DFT results

When rhombohedral GaBSb₂ in R3m (using the InBSb₂ cell parameters) is calculated with SCAN, the electronic density of states near the Fermi level (within about 0.2 eV) is 0.099 states/eV per atom.